Simulation summary

Cd₂WGeO₆ (R3); WC (remark: doubtful: it includes the strain energy of another functional's geometry); formation energy from the elements -1.50 eV atom⁻¹
SrCuOS (Pmmm); MACE-MPA-0 (machine-learned potential); formation energy from the elements -1.26 eV atom⁻¹
ZrTaC₂ (P3m1); PBEsol; formation energy from the elements -0.83 eV atom⁻¹
Mn₃S₄ (Fd-3m); PET-OMat-S (machine-learned potential) (remark: not the ground state); formation energy from the elements -0.57 eV atom⁻¹
LaBiAl₂O₆ (I-42m); PBE; formation energy from the elements -2.64 eV atom⁻¹
Sn₃Si₃CGe₅ (P3m1); SCAN (remark: doubtful: it includes the strain energy of another functional's geometry); formation energy from the elements 0.29 eV atom⁻¹
ordered WNbSe₀.₅Te₃.₅ (P3m1); PET-OMat-S (machine-learned potential) (remark: doubtful: it includes the strain energy of another functional's geometry); formation energy from the elements -0.29 eV atom⁻¹
ZrNbSi₂ (Pmmm); PBE (remark: doubtful: it includes the strain energy of another functional's geometry); formation energy from the elements -0.42 eV atom⁻¹
ordered In₀.₅Al₀.₅Sb (R3m); WC; formation energy from the elements -0.10 eV atom⁻¹
Cd₄Rh₂HgSi (R3m); r2SCAN (remark: doubtful: it includes the strain energy of another functional's geometry); formation energy from the elements -0.03 eV atom⁻¹
Al₆AsSb₅ (Cm); r2SCAN; formation energy from the elements -0.30 eV atom⁻¹
Li₂RuAl (F-43m); PET-MAD-S 1.6 (machine-learned potential); formation energy from the elements -0.15 eV atom⁻¹
LaScB₂S₆ (R-3); PBEsol; formation energy from the elements -1.15 eV atom⁻¹
Ru₂CoNiAl₄ (R-3m); PET-OMat-S (machine-learned potential); formation energy from the elements -0.67 eV atom⁻¹
ordered In₀.₅Ga₀.₅AlO₃ (R3), ordered R3 structure with 88% unlike-atom pairs; SevenNet-l3i5 (machine-learned potential); formation energy from the elements -2.30 eV atom⁻¹
TaWS₄ (P-6m2); LDA; formation energy from the elements -1.21 eV atom⁻¹
Mg3SeTe2 (P-6m2); PBEsol; formation energy from the elements -0.87 eV atom⁻¹
Sn₂SeO₃ (R-3m); r2SCAN; formation energy from the elements -1.33 eV atom⁻¹
InCrO₃ (R3c); vdW-DF2 (remark: doubtful: it includes the strain energy of another functional's geometry); formation energy from the elements -1.90 eV atom⁻¹
CsMn2Bi2 (I4/mmm); PBE (remark: not the ground state); formation energy from the elements 0.09 eV atom⁻¹
ordered AlP₀.₈₇₅As₀.₁₂₅ (Cm); PET-OMAD-S (machine-learned potential); formation energy from the elements -0.28 eV atom⁻¹
BaCuHfO4 (I4mm); MACE-MPA-0 (machine-learned potential); formation energy from the elements -2.42 eV atom⁻¹
Ba₃TaRu₂O₉ (P4/mmm); LDA (remark: not the ground state; doubtful: it includes the strain energy of another functional's geometry); formation energy from the elements -2.68 eV atom⁻¹
CSiO4 (P-3m1); PBE; formation energy from the elements -1.31 eV atom⁻¹
MnFeAs (P-62m); r2SCAN; formation energy from the elements -0.23 eV atom⁻¹
NaLi₂F₃ (I4/mmm); PBEsol (remark: doubtful: it includes the strain energy of another functional's geometry); formation energy from the elements -2.81 eV atom⁻¹
CoBi₂MnO₆ (C2/c); PBE+U; formation energy from the elements -1.64 eV atom⁻¹
Fe₃Co₄ (R-3m); PBE (remark: doubtful: it includes the strain energy of another functional's geometry); formation energy from the elements 0.27 eV atom⁻¹
Hf₂ZrSnO₈ (P-42m); AM05 (remark: doubtful: it includes the strain energy of another functional's geometry); formation energy from the elements -3.04 eV atom⁻¹
ordered In₀.₃₇₅Ga₀.₅Al₀.₁₂₅P (Pm); r2SCAN+rVV10; formation energy from the elements -0.46 eV atom⁻¹
Na₆MnTe₄ (P6₃mc), moments aligned ferromagnetically; PBEsol; formation energy from the elements -0.75 eV atom⁻¹
Si₂P₂O (Cmc2₁); SevenNet-l3i5 (machine-learned potential); formation energy from the elements -0.76 eV atom⁻¹